DFT results

Q: What does r2SCAN give for the (100) surface plane of cubic magnesium dimolybdate [No. 205]?
A: The IP is 8.7 eV.

Q: What does r2SCAN+rVV10 give for the (120) surface plane of tetragonal CdMg4S5 [No. 82]?
A: The IP is 6.6 eV.

Q: What does r2SCAN+U give for the (0001) surface plane of rhombohedral HfPb2O4 [No. 166]?
A: The IP is 4.6 eV.

Task: estimate the r2SCAN+rVV10 result for the (010) surface of AsS [Pbcn].
Answer: IP 5.0 eV